Calculated properties

[r²SCAN] Y3FeAlS7 (space group P63) (remark: without LO-TO splitting): highest zone-center phonon frequency = 484 cm⁻¹
[r²SCAN] LaRu₂Ge₂ (lanthanum ruthenium germanide) (space group I4/mmm, No. 139) (remark: without LO-TO splitting): highest zone-center phonon frequency = 284 cm⁻¹